* neutral aqueous hydrolysis of Ge(SiH3)(OH)2–SiH3 (a cluster mimicking SiGe) at the Ge–Si bond, pure water, 2 explicit water molecules added, direct reaction, no adduct formed: ωB97M-V/SMD//B3LYP-D4 (remark: this method missed its lab check; in ωB97M-V/SMD it lies below a neighboring minimum, so is no barrier from that side) free energy of the second transition state (2 hydrogen transfers) with respect to the isolated reactants at 25 °C 152.5 kJ/mol
* Sn-O scission by H3PO4(aq) in Sn(OH)3-OSn(OH)2CH3 (Sn-oxo resist cluster model), 3 additional explicit water molecules, 1 M etchant, pathway in which the metal first binds the incoming group: LC-ωPBE-D3(BJ)/SMD//B3LYP-D4 (remark: this method missed its lab check; no saddle was found, so a constrained structure stands in for it; includes the metal's uptake of water; the metal may hold too few waters; forms with a further bridge, which can be much lower, were left out) Gibbs energy at 25 °C of the second transition state, where the tin–oxygen bond breaks, referenced to infinitely separated reactants -43.7 kJ/mol